Y-substituted wurtzite GaN (33.3% cation-site substitution), (0001) epitaxial film, biaxial strain of +3%, alloy modelled by one Ga32Y16N48 SQS, spatially uniform P reversal passing through hexagonal BN-like layers by DFT (LDA) (remark: the same calculation in r2SCAN+rVV10 missed its lab check; real films switch at far lower fields) → intrinsic coercive field for forward switching, from the steepest slope of the energy path 20.2 MV/cm, theoretical intrinsic coercivity from the steepest slope of the polarization-reversal path, backward 20.3 MV/cm
Sr-Ti co-doped wurtzite GaN with 8.33% Sr and 8.33% Ti on the cation sites, unstressed, disorder represented by a single Ga40Sr4Ti4N48 quasirandom cell by DFT (LDA) (remark: not checked against measurements) → longitudinal bulk acoustic wave velocity along the c axis, open circuit 7.32 km/s
N_O defect in a-In-Ga-Zn-O with a cation ratio of In:Ga:Zn = 2:1:1, averaged over sites by hybrid DFT (HSE06) (remark: a learned potential made the glass; not checked against measurements, and a related check on crystals missed; the RPA puts such levels lower in energy) → (-1/+1) CTL below the CBM 0.75 eV
underdense amorphous InGaZnO4 of density 5.24 g/cm³, O atom (bonded to 1 Ga and 2 Zn; 3.46 Å from the defect) at interstitial H (charge +1; as a hydroxyl; nearest metals Ga at 2.4 Å, Zn at 2.5 Å, Ga at 2.7 Å, Ga at 3.4 Å and Zn at 3.5 Å) by HSE06 on r2SCAN geometries (remark: such values missed their lab check; a learned potential made the glass) → ¹⁷O quadrupole coupling C_Q (eQV_zz/h) 5.10 MHz